compound, space group, method, remark, net spin moment [Bohr magnetons per atom]
NaIn2Bi, "P4/mmm, tetragonal", DFT (r2SCAN), -, 0.00
Fe2Si3, P-4c2, DFT (r2SCAN), -, 0.00
La2HfO5, "Cmc2_1, orthorhombic", DFT (r2SCAN), -, 0.00
CoRhBi3, "Cmmm, orthorhombic", r2SCAN+rVV10, -, 0.02
LaMnRhO4, P-1, r2SCAN+U, -, 0.00
La2Yb2Te5, "C2/m, monoclinic", DFT (r2SCAN), -, 0.00
NiCo3S4, "Pmn2_1, orthorhombic", r2SCAN+rVV10, the magnetic order is undecided, 0.12
K2TiO2S, Cmcm, r2SCAN+rVV10, -, 0.00
FeScGeSe5, P21/m, r2SCAN+rVV10, -, 0.00
ScNbFe3Al, "R3m, rhombohedral", DFT (r2SCAN), -, 0.00
ZrTa2O6, P21/c, hybrid DFT (HSE06), -, 0.00
MgOs2O6, "P4_2/mnm, tetragonal", hybrid DFT (HSE06), -, 0.00
AgCuRhTiO4, Pm, r2SCAN+U, the magnetic order is undecided, 0.01
AgCo2O4, "R-3m, rhombohedral", r2SCAN+U, -, 0.00
InAlBi2, "I-42d, tetragonal", r2SCAN+rVV10, -, 0.00
KMo3Si2O9, "Ama2, orthorhombic", DFT (r2SCAN), the magnetic order is undecided, 0.00
CrFe3As3, "P2_1/m, monoclinic", r2SCAN+rVV10, -, 0.00
Pt4Ge, "P4/mbm, tetragonal", DFT (r2SCAN), -, 0.00
Y2Ni2S5, "P4_2/m, tetragonal", r2SCAN+rVV10, -, 0.00
BaSrGe, "Pnma, orthorhombic", DFT (r2SCAN), -, 0.00
GaSnO2, "P-3, trigonal", r2SCAN+rVV10, -, 0.02
V2FeH6, "I4/mmm, tetragonal", DFT (r2SCAN), -, 0.00
Mn5Al2Si3, P21, DFT (r2SCAN), -, 1.22
Ni2Ga2O5, "Pmma, orthorhombic", r2SCAN+U, -, 0.00
Mn2Sc2S5, "P2_1, monoclinic", r2SCAN+rVV10, -, 0.00
TlAuSe2, "P4/mbm, tetragonal", DFT (r2SCAN), -, 0.00
Sn4SiO10, "P2_1, monoclinic", r2SCAN+rVV10, -, 0.00
PtGaO2, "R-3m, rhombohedral", DFT (r2SCAN), -, 0.00
Mg3SnP2Se2, "P4/mmm, tetragonal", r2SCAN+rVV10, -, 0.00
W2RuSi3, Pnma, DFT (r2SCAN), -, 0.00
AgRuO(PO4), "C2/m, monoclinic", r2SCAN+rVV10, -, 0.00
GaTiN, "Cmcm, orthorhombic", DFT (r2SCAN), -, 0.00